HSE06 hybrid DFT run on triclinic ScSbS2 [P1], with the lattice vectors of ScBiS2 finished: computed minimum vertical band gap = 1.966 eV